formula & symmetry & case & theory & remark & result \\
\hline
Sn2Ge3Si3 & Pm & neutral Ge-on-Si antisite (next to 1 Ge and 3 Sn), 32-atom cell & WC & - & calculated energy gap between occupied and unoccupied states 0.020 eV \\
β-Ge3N4 & P63/m & neutral N vacancy (site 2 of 2), 28-atom cell, Ge-rich & SevenNet-0 (machine-learned potential) & - & energy of formation 1.9 eV \\
NbC & I4/mmm & substitutional N impurity at the C site (NC), +1.6% biaxial strain in the (001) plane, 1/16 doping & PBE & - & lattice parameter a 3.221 Å; c lattice constant 4.456 Å; ⟨d⟩ from the doped site to its 6 NNs 2.331 Å; change in cell volume per atom -0.007 % \\
MgTa2O6 & P42/mnm & (001) surface, 18.4 Å film & PET-OMat-S (machine-learned potential) & - & surface energy γ 1.9 J m⁻² \\
rhombohedral MoS$_{2}$ & - & isolated sheet, thickness of 2 layers & non-SCC DFTB+LJ (tight binding) & - & orientationally averaged effective hole mass (harmonic average) 0.671 m₀ \\
AlGaV2Se8 & C2 & - & PBE & doubtful: it includes the strain energy of another functional's geometry & ΔE$_{f}$ -0.5 eV/atom \\
NbTa$_{6}$C$_{7}$ & Immm & substitutional Hf impurity at the Ta site (HfTa) (site 3 of 3), x_Hf = 8.33% & r²SCAN & - & electronic DOS in a window of about ±0.4 eV centered on the Fermi energy 0.303 states/eV per atom \\
In2GaAlSb4 & R3m & - & PBE & - & ΔE$_{f}$ -0.1 eV/atom \\